Calculations on TiCo2Pt (No. 123) with LDA (VWN) yield a calculated energy gap of 0.0 eV.

Calculations on MgZn2N2 (No. 164) with LDA yield a calculated energy gap of 0.4 eV.